DFT results

With PBEsol on HSE06 geometries, we obtain for a Si dangling bond (backed by two Si and one Ge) (charge -1; 0.5 Å into the Si0.5Ge0.5 from the interface; nearest its centre are Si at 0.0 Å, Si at 2.4 Å and Si at 2.4 Å) in a stack of SiO2 on strained Si0.5Ge0.5(001) lattice-matched in plane to Si (remark: atoms' shifts narrowly missed their lab check; one small model of the interface; the alloy is an ordered stand-in) an initial-state Si 2p binding energy shift due to the defect, for a single atom 0.0 Å from the defect centre of -0.98 eV, an initial-state Si 2p core-electron binding energy shift (ΔCEBE) induced by the defect on one atom lying 2.4 Å from its centre, the lower in value of 2 classes at that radius of -0.53 eV, a defect-induced Si 2p core-level binding energy shift (initial-state approximation, single atom at 2.4 Å from the defect centre, higher-valued of 2 groups there) of -0.46 eV, an initial-state Ge 2p binding energy shift due to the defect, for a single atom 2.4 Å from the defect centre of -0.47 eV, an initial-state O 1s binding energy shift due to the defect, for a single atom 3.1 Å from the defect centre of -0.28 eV and an initial-state O 1s binding energy shift due to the defect, for a single atom 3.3 Å from the defect centre of -0.46 eV.